Simulation summary

Task: estimate the hybrid DFT (HSE06) result for an O atom (bonded to 1 Si at 1.66 Å and 2 Hf at 2.11 to 2.28 Å; 4.7 Å from the defect's centre; 0.4 Å into the amorphous SiO2 from the SiO2/HfO2 interface nearest the channel's upper face) at an O vacancy (charge 0; 0.5 Å into the amorphous SiO2 from the SiO2/HfO2 interface nearest the channel's upper face) in a stack of HfO2 on Si(001) with an interfacial SiO2 layer (remark: one small model of the interface).
Answer: ground-state IAO charge of O -0.87 e

Task: estimate the hybrid DFT (HSE06) result for an O atom (bonded to 2 Si at 1.63 to 1.64 Å with an angle of 140°; 4.7 Å from the defect's centre; 5.3 Å into the amorphous SiO2 from the interface) at an O vacancy (charge 0; 4.3 Å into the amorphous SiO2 from the interface) in a stack of SiO2-on-GaN heterostructure with (1-100) substrate orientation (remark: one small model of the interface).
Answer: ground-state IAO charge of O -0.92 e

Task: estimate the hybrid DFT (HSE06) result for an O atom (bonded to 1 H at 0.97 Å, 1 Ga at 2.08 Å, 1 Zn at 2.23 Å and 1 In at 2.26 Å; bonded to the added H; 0.9 Å into the amorphous InGaZnO4 from the interface) at an O vacancy with added H and F (charge +2; 0.6 Å into the amorphous InGaZnO4 from the interface) in a stack of amorphous Al2O3 film on amorphous InGaZnO4 (remark: one small model of the interface; includes a wider rearrangement of the stack; an unsure alignment).
Answer: ground-state IAO charge of O -0.80 e

Task: estimate the hybrid DFT (HSE06) result for an O atom (bonded to 2 Al at 1.80 to 2.07 Å and 1 Zr at 2.07 Å; 3.0 Å from the defect's centre; 0.9 Å into the amorphous Al2O3 from the interface) at interstitial H (charge -1; 3.1 Å into the amorphous Al2O3 from the interface) in a stack of amorphous ZrO2 film on amorphous Al2O3 (remark: one small model of the interface; includes a wider rearrangement of the stack).
Answer: ground-state IAO charge of O -0.83 e